First-principles data

| crystal | symmetry | case | method | remark | result |
|---|---|---|---|---|---|
| monoclinic hafnium oxide | P2$_{1}$/c, monoclinic | W interstitial, defect charge +3, electron spin 1/2, point symmetry ~C1 | r2SCAN on HSE06 geometries | - | total hafnium spin population 0.11 electrons; total oxygen spin population 0.29 electrons; total tungsten spin population 0.60 electrons |
| clean TiN(100) slab | - | surface Ti atom (bonded to 5 N, and to N of the adsorbate; 0.1 Å below the adsorbate-free surface's top heavy atom) beside intact adsorbed imidazole, adsorbate coverage of 0.86 per nm² | r2SCAN on r2SCAN+rVV10 geometries | the hole is probably overscreened in this small cell | atoms-in-molecules (AIM) charge on Ti with the core vacancy present and its charge counted 1.50 e |
| tungsten | Im-3m, cubic | Te substituting for W at the unstable stacking fault for 1/2[11-1] slip on (112) | DFT (r2SCAN) | not checked against measurements | segregation energy at the site closest to the fault plane (negative = bound) -1.683 eV |
| amorphous In-Ga-Zn oxide (In:Ga:Zn = 4:2:3) | - | metal atom (of those within 4 Å) whose 1s level changes most at interstitial H (charge +1) | LAK ΔSCF on r2SCAN geometries | not checked against measurements; a learned potential made the glass; without the cell's charged background, about 0.2 eV higher per unit of positive charge; some sites include a lasting rearrangement of the glass | avg. ΔBE(Zn 2p) (11 Zn sites, vs. mean Zn BE of the defect-free film) 0.32 eV; minimum Zn 2p core-level shift (CLS) across 11 Zn sites, referenced to the mean Zn binding energy in the defect-free film 0.01 eV; highest Zn 2p core-level shift among 11 Zn sites, relative to the mean Zn 2p binding energy of the defect-free film 0.77 eV |
| adsorbate-free Rh (111) facet | - | surface Rh atom (bonded to 9 Rh, and to S of the adsorbate; 0.1 Å above the adsorbate-free surface's top heavy atom; one of 3 alike) beside reacted COS (split into CO (on Rh) and S (on Rh)), adsorbate coverage of 1.01 per nm² | RPBE ΔSCF on r2SCAN+rVV10 geometries | its lab check passed, but had no case like this; other products may be lower | rhodium 3d5/2 electron binding energy below the Fermi level after calibration against a single experimental peak 307.07 eV; Rh 3d5/2 core-level shift with respect to the substrate line -0.15 eV |
| hydroxylated α-cristobalite SiO$_{2}$(101) (single silanols, 4.9 OH/nm²) | - | Si atom (in H3O3Si; bonded to 2 H and O, and to O of the surface) of the adsorbed product of the step O-SiH3* + O3 → O-SiH2(OOOH)* (earlier: SiH3(NiPr2) binds at O-H and loses NiPr2 as HNiPr2), adsorbate coverage of 0.61 per nm² | PBEsol ΔSCF on r2SCAN+rVV10 geometries | not checked against measurements; the product may have lower forms | Si 2p3/2 XPS chemical shift vs. the Si atom bonded to 3 H and N in the free SiH$_{3}$(NiPr$_{2}$) molecule 1.28 eV |
| gas-phase dissociative electron attachment e⁻ + TaF4(OiPr) → TaF3(OiPr)⁻ + F | - | - | r2SCAN-D4//ωB97X-D3(BJ) | not checked against measurements | E$_{th}$ (thermochemical, 0 K) 4.94 eV |
| amorphous InGaZnO4 with 6.9 OH per nm² | - | reaction [C4H9S]* + HfCl4 → Cl* + [C4H9S]HfCl3 at a full inhibitor layer of butanethiol (bound by BuSH + OH* → C4H9S* + H2O; 5.2 per nm²), less one molecule per cell,, 1.16 nm² cell, gas at 10 Pa | transition-state theory on r2SCAN+rVV10 | not checked against measurements; from a constrained structure, not a true saddle; one patch of a glass that a learned potential made; the products lie above the transition state; the slab has a lower form; the top may be a constrained point on the way into the layer; with estimated vibrations | log10 of the frequency factor for reaction of the adsorbed molecule in s⁻¹ at 250 °C 13.1; log10 of the surface reaction rate constant relative to the adsorbed state, k in s⁻¹, T = 250 °C 6.0 |
| Pt2Ga | Pmma | r2SCAN structure, axes b < c < a | DFT (r2SCAN) | - | areal ballistic conductance for transport normal to the (001) plane 0.0993 ×10¹⁵ S/m²; areal ballistic conductance for transport normal to the (100) plane 0.125 ×10¹⁵ S/m²; areal ballistic conductance for transport normal to the (010) plane 0.156 ×10¹⁵ S/m²; areal ballistic conductance for transport normal to the (110) plane 0.157 ×10¹⁵ S/m²; areal ballistic conductance for transport normal to the (101) plane 0.106 ×10¹⁵ S/m²; areal ballistic conductance for transport normal to the (011) plane 0.147 ×10¹⁵ S/m² |
| dissociation of SiH$_{2}$N(C(CH$_{3}$)(NCH$_{3}$))(CH$_{3}$)* into Me-amd* and SiH$_{2}$* on Ir(111) | - | Me-amd: N,N'-dimethylacetamidinate | harmonic transition-state theory on RPBE//rev-vdW-DF2 | - | decadic logarithm of the forward rate coefficient in s⁻¹ at 200 °C 4.7; decadic logarithm of the forward rate coefficient in s⁻¹ at 300 °C 6.2; decadic logarithm of the forward rate coefficient in s⁻¹ at 400 °C 7.3; common logarithm of the rate constant of the back reaction in s⁻¹ per site, at 300 °C and unit coverages -1.8 |
| Al–F scission (Al(CH$_{3}$CH(CH$_{2}$)CH$_{3}$)F$_{2}$* → Al(CH$_{3}$CH(CH$_{2}$)CH$_{3}$)F* + F*) on the Al termination of γ-TiAl(110) | - | - | optB88-vdW//rev-vdW-DF2 | the same calculation in rev-vdW-DF2 missed its lab check | intrinsic activation energy of the surface step, from the adsorbed reactant 0.64 eV; transition-state energy relative to the gas-phase reactant -1.46 eV |
| HCHO adsorbed on Ni-terminated δ-Ni2Si(100) (axes b < a < c) | - | - | r2SCAN+rVV10//rev-vdW-DF2 | the same calculation in rev-vdW-DF2 missed its lab check | adsorption energy E$_{ads}$ (negative = bound) -1.30 eV; formation energy E$_{f}$ with respect to gaseous CH$_{4}$, H$_{2}$O and H$_{2}$ 1.31 eV |
| the aqueous cleavage of the Si-N bond of Si(OPO(OH)2)(OH)2-NHSiH3 (a cluster model of nitride in phosphoric acid) by water (helped by H3PO4) | - | 3 further explicit waters, etchant at 1 mol/L, associative path | ωB97M-V/C-PCM//B3LYP-D4 | this method missed its lab check; the change with temperature is unreliable; ωB97M-V's Si-N barriers are far below those from measured etch rates | log10 of the Eyring rate constant per bond (s⁻¹) at 80 °C and 1 M etchant 7.4; log10 of the Eyring rate constant per bond (s⁻¹) at 160 °C and 1 M etchant 6.2 |
| aqueous SiF$_{3}$-CH(SiH$_{3}$)$_{2}$ + HF reaction (Si-C cleavage, SiC or SiCO cluster model) | - | 3 added explicit waters, c(etchant) = 1 mol/L, along the associative path | DLPNO-CCSD(T)/CBS//B3LYP-D4 plus ωB97M-V/SMD solvation | this method missed its lab check; the change with temperature is unreliable | log10 of the Eyring rate constant per bond (s⁻¹) at 80 °C and 1 M etchant -12.6 |
| clean C54-TiSi$_{2}$(001) | - | surface Ti atom (bonded to 7 Si, and to C and Co of the adsorbate; 0.1 Å below the adsorbate-free surface's top heavy atom) beside intact adsorbed CoCp(CO)2, adsorbate coverage of 0.64 per nm² | PBEsol ΔSCF on r2SCAN+rVV10 geometries | its lab check passed, but had no case like this; the thin slab distorts; the surface is metastable, as it has a lower form; at best metastable, as a reacted form is lower; a bond of the surface opens | Ti 2p3/2 core-level shift with respect to the substrate line 0.50 eV |
| SiClF$_{2}$* dissociation to SiF$_{2}$* + Cl* on the CoSi(100) surface exposing both Co and Si | - | - | harmonic transition-state theory on rev-vdW-DF2 | this method missed its lab check on barriers | decadic logarithm of the forward rate coefficient in s⁻¹ at 200 °C 11.6; decadic logarithm of the forward rate coefficient in s⁻¹ at 300 °C 11.8; decadic logarithm of the forward rate coefficient in s⁻¹ at 400 °C 12.0; common logarithm of the rate constant of the back reaction in s⁻¹ per site, at 300 °C and unit coverages 12.7 |
| amorphous TiO2 | - | reaction Ti-O + H2 → Ti-H + H-O of one molecule with one Ti-O bond, at one 1.92 Å bond picked as typical, with the attacked Ti bonded to 6 O, and the leaving O to 3 Ti at angles of 97° and 155° to the bond | PBE0-D3(BJ) on r2SCAN+rVV10 geometries | the same calculation in r2SCAN+rVV10 missed its lab check on reaction energies; a learned potential made the glass; the search is unsure in glasses with a metal; reducing the cations instead may be far more favourable; the attacked bond doesn't fully break | energy change on reaction, starting from the free gas and the gas-free glass (negative when favoured) 1.10 eV |
| substitutional Rh on the Pd site in a freestanding pentagonal PdSe$_{2}$ monolayer | - | - | r2SCAN+rVV10 | such values missed their lab check | ε(0/1-) − E$_{v}$ 1.06 eV; E$_{c}$ − ε(0/1-) 0.55 eV; (0/-1) transition level referenced to vacuum -4.55 eV |
| one Co atom on substrate-free monolayer 1H-WS$_{2}$ with a W-centred vacancy including three of its first-shell S atoms (cut from the top face) | - | - | HSE06+rVV10 on r2SCAN+rVV10 geometries | not checked against measurements; leaving the opening costs more | activation energy for passing through the sheet from above, starting from the landing site 0.03 eV; activation energy for passing through the sheet from below, starting from the landing site 0.09 eV |
| amorphous indium zinc oxide with an atomic In:Zn ratio of 1:3 | - | Zn atom (neighbours O at 1.93, 1.96, 2.16 and 2.30 Å; H at 1.63 Å; nearest metal Zn at 2.55 Å; 1.63 Å from the defect) at interstitial H (charge -1; as H on metal; nearest metals Zn at 1.6 Å, Zn at 1.8 Å, Zn at 1.8 Å, Zn at 2.5 Å and Zn at 3.3 Å) | LAK ΔSCF on r2SCAN geometries | not checked against measurements; a learned potential made the glass; usually not the lowest form at this charge; without the cell's charged background, about 0.2 eV higher per unit of positive charge | ΔBE(Zn 2p) relative to the Zn mean in the defect-free film -0.03 eV |
| N on O's site in amorphous In-Ga-Zn oxide (In:Ga:Zn = 4:1:1) | - | at an O site originally bonded to Ga at 1.98 Å, Zn at 2.05 Å, In at 2.11 Å, In at 2.21 Å | DFT (r2SCAN) | a learned potential made the glass; not checked against measurements, and a related check on crystals missed; one site in one model; may include the glass's own relaxation; includes a lasting rearrangement of the glass | ε(1+/1-) − E$_{v}$ 0.83 eV |
| decomposition of adsorbed Al(N(CH$_{3}$)$_{2}$)2(Me-amd) to adsorbed Al(N(CH$_{3}$)$_{2}$)2 and adsorbed Me-amd on the Al/Sc-terminated (111) surface of Al$_{3}$Sc | - | Me-amd: N,N'-dimethylacetamidinate | harmonic transition-state theory on optB88-vdW//rev-vdW-DF2 | the same calculation in rev-vdW-DF2 missed its lab check on barriers | decadic logarithm of the forward rate coefficient in s⁻¹ at 200 °C 8.9; decadic logarithm of the forward rate coefficient in s⁻¹ at 300 °C 9.5; decadic logarithm of the forward rate coefficient in s⁻¹ at 400 °C 9.9; common logarithm of the rate constant of the back reaction in s⁻¹ per site, at 300 °C and unit coverages 6.4; log₁₀ of the surface reaction probability per collision from the gas phase at 300 °C 0.0 |
| dissociation of adsorbed cyclo[CCHCH(O)CHCH] into cyclo[CCCH(O)CHCH]* and H* on Mo(321) | - | - | r2SCAN+rVV10//rev-vdW-DF2 | not checked against measurements | reaction energy at infinite separation of the adsorbed species -0.92 eV |
| a (100) superlattice of rutile TiO2 and HfO2 | - | 3 and 3 cation planes in turn, stress-free, space group P2, the ideal rutile cell's axes | DFT (PBEsol) | not checked against measurements; undoped rutile TiO2 comes out much too soft | avg. Ti polar shift ∥ a 0.000 Å; polar displacement parallel to b averaged over titanium sites 0.000 Å; avg. Ti polar shift ∥ c 0.225 Å |
| Si–N bond cleavage by HF together with H$_{3}$O⁺ in the silicon nitride cluster model Si(NH$_{2}$)F$_{2}$-NHSiH$_{3}$ in aqueous solution | - | 3 more waters included explicitly, 1 mol dm⁻³ etchant with its components already associated, proceeds associatively | LC-ωPBE-D3(BJ)/SMD//B3LYP-D4 | this method missed its lab check | Gibbs free energy of the reactant complex relative to the separated reactants at 25 °C 18.5 kJ/mol; ΔG‡(TS1) vs. separated reactants (Si–O formation + H transfer, 25 °C) 27.5 kJ/mol; free-energy difference at 25 °C (first intermediate, an adduct, minus separated reactants) -21.2 kJ/mol; Gibbs energy ΔG at 25 °C of transition state 2 (3 hydrogen transfers) referenced to infinitely separated reactants -19.0 kJ/mol; Gibbs free energy change from the separated reactants to the second intermediate, an adduct, at 25 °C -25.9 kJ/mol; TS3 free energy referenced to the free reactants (H transfer, 25 °C) -23.1 kJ/mol |
| V_Si near the interface of 4H-SiC with SiO$_{2}$ on both polar c-plane faces | - | 4H-SiC(0001) Si face against SiO$_{2}$, interface 1, 5.8 Å into the 4H-SiC, 4 C nearest neighbours | HISS | one site in one model; the defect moves or rebonds away from this site; the same calculation in HSE06 missed its lab check | effective correlation energy U for defect charge q = +1 0.75 eV; effective correlation energy U for defect charge q = 0 0.38 eV; effective correlation energy U for defect charge q = -1 0.08 eV |
| Sr-substituted polar orthorhombic HfO$_{2}$ with Sr on 3.12% of cation sites and 1.56% of the O sites vacant to compensate it | - | biaxially strained (0%) (111) film, single Hf$_{31}$SrO$_{63}$ SQS, coherent polarization reversal, O-crossing path through Pbcm (cation planes traversed) | DFT (r2SCAN) | not checked against measurements | ΔE$_{sw}$ (switching barrier) 173.0 meV per formula unit; ΔE between final and initial polarization states, E$_{final}$ − E$_{initial}$, with dopants kept on their original sites -0.1 meV per formula unit; spontaneous polarisation along c, taken as half the switched charge 67.1 μC cm⁻² |
| gaseous Mn(EtCp)2 | - | name: bis(ethylcyclopentadienyl)manganese | ωB97M-V//ωB97X-D3(BJ) | not checked against measurements; the double hybrid and the other functionals disagree; a ground state's spin is unsure | electron affinity (adiabatic) 0.36 eV |
| samarium-doped Hf$_{0.5}$Zr$_{0.5}$O$_{2}$, monoclinic P21/c polymorph, 12.5% cation-site substitution, 3.12% of O sites vacant as compensation | - | zero stress, one Hf$_{14}$Zr$_{14}$Sm$_{4}$O$_{62}$ special quasirandom structure (SQS) | hybrid DFT (HSE06) | not checked against measurements; 4f levels left out | calculated VBM–CBM gap (counting any defect levels) 5.25 eV |
| H2S adsorbed on bare Ru(0001) | - | coverage 0.99 per nm², intact | rev-vdW-DF2 | at best metastable, as a reacted form is lower in r2SCAN+rVV10 | min. d(S–Ru), adsorbate S to surface Ru 2.33 Å |
| reaction Cu(Cp)* + H* → Cu* + CpH* on Cu(111) | - | - | harmonic transition-state theory on optB88-vdW//rev-vdW-DF2 | the same calculation in rev-vdW-DF2 missed its lab check on barriers; only an estimate, as no saddle converged | log₁₀(k$_{1}$/s⁻¹), forward step, per site with θ = 1 for each adsorbed reactant, T = 200 °C 0.2; log₁₀(k$_{1}$/s⁻¹), forward step, per site with θ = 1 for each adsorbed reactant, T = 300 °C 2.5; log₁₀(k$_{1}$/s⁻¹), forward step, per site with θ = 1 for each adsorbed reactant, T = 400 °C 4.1; common logarithm of the rate constant of the back reaction in s⁻¹ per site, at 300 °C and unit coverages 8.1 |
| layered hexagonal phase of GaN with a boron cation fraction of 4.17%, constrained to stay flat | - | in-plane lattice fixed to that of wurtzite (0001) at -3% biaxial strain, one Ga$_{46}$B$_{2}$N$_{48}$ special quasirandom structure | DFT (LDA) | not checked against measurements | energy referenced to the wurtzite film 651.2 meV per formula unit |